First-principles data

rev-vdW-DF2 run on Si-terminated C49-TiSi2(021) surface with one Si atom 0.3 Å below it replaced by Sc, axes a < c < b (remark: this method missed its lab check on pure metals; the real surface would probably be partly covered by its own adatoms) finished: ΔE_sub (Sc from Sc(s), Si to Si(s)) = -0.30 eV, E_segr from a like site at 5.1 Å depth to this site (negative if exothermic) = -1.62 eV